Fe₂RhIr₃ (#63), 193Ir Mössbauer spectrum by r²SCAN -> mean isomer shift against Ir metal 0.55 mm/s
Zr₂Ir₁₂Si₇ (#147), 193Ir Mössbauer spectrum by r²SCAN -> mean isomer shift against Ir metal -0.35 mm/s
RuIr₃Ga₄ (#139), 193Ir Mössbauer spectrum by r²SCAN -> mean isomer shift against Ir metal -1.15 mm/s
HfTa4Ir5 (P4/mmm), 193Ir Mössbauer spectrum by r²SCAN -> mean isomer shift against Ir metal 0.93 mm/s
Zr₄Ir₁₂B₁₅ (#2), 193Ir Mössbauer spectrum by r²SCAN -> mean isomer shift against Ir metal 0.16 mm/s
YIr₂Al₄ (#62), 193Ir Mössbauer spectrum by r²SCAN -> mean isomer shift against Ir metal 1.20 mm/s
MnIr₃ (#25), 193Ir Mössbauer spectrum by r²SCAN -> mean isomer shift against Ir metal 0.31 mm/s
CuIr₅S₈ (#216), 193Ir Mössbauer spectrum by r²SCAN -> mean isomer shift against Ir metal -0.50 mm/s
La₂RuIr₃Si₄ (#115), 193Ir Mössbauer spectrum by r²SCAN -> mean isomer shift against Ir metal 0.89 mm/s
Sr2RhIr3Ge4 (P-4m2), 193Ir Mössbauer spectrum by r²SCAN -> mean isomer shift against Ir metal 0.44 mm/s
La₆NiIr₂Pt (#146), 193Ir Mössbauer spectrum by r²SCAN -> mean isomer shift against Ir metal 3.46 mm/s
Ti₂CoIr₂CuIn₂ (#115), 193Ir Mössbauer spectrum by r²SCAN -> mean isomer shift against Ir metal 0.61 mm/s
Co₃RhIr₄ (#51), 193Ir Mössbauer spectrum by r²SCAN -> mean isomer shift against Ir metal 0.55 mm/s
ZrIr₆Zn₅ (#65), 193Ir Mössbauer spectrum by r²SCAN -> mean isomer shift against Ir metal -0.78 mm/s
Ir₃GaAl₂ (#123), 193Ir Mössbauer spectrum by r²SCAN -> mean isomer shift against Ir metal -0.79 mm/s
Y₂Ir₄AlGe₃ (#115), 193Ir Mössbauer spectrum by r²SCAN -> mean isomer shift against Ir metal 0.31 mm/s
Ti₂CrFeIr₂Al₂ (#115), 193Ir Mössbauer spectrum by r²SCAN -> mean isomer shift against Ir metal 0.97 mm/s
Ba₂Ir₃PtSn₄ (#115), 193Ir Mössbauer spectrum by r²SCAN -> mean isomer shift against Ir metal 0.04 mm/s
Sr2Ir4InGe3 (P-4m2), 193Ir Mössbauer spectrum by r²SCAN -> mean isomer shift against Ir metal 0.09 mm/s
Y₂ZrIr₃ (#164), 193Ir Mössbauer spectrum by r²SCAN -> mean isomer shift against Ir metal 1.47 mm/s
La₂MnIr₄Ge₃ (#115), 193Ir Mössbauer spectrum by r²SCAN -> mean isomer shift against Ir metal 0.30 mm/s
ordered LaIr₂Sb₀.₅As₁.₅ (#115), 193Ir Mössbauer spectrum by r²SCAN -> mean isomer shift against Ir metal -0.63 mm/s
Fe₂Rh₃Ir₃ (#47), 193Ir Mössbauer spectrum by r²SCAN -> mean isomer shift against Ir metal 0.63 mm/s
Ti₂CoIr₂CuAl₂ (#115), 193Ir Mössbauer spectrum by r²SCAN -> mean isomer shift against Ir metal 1.38 mm/s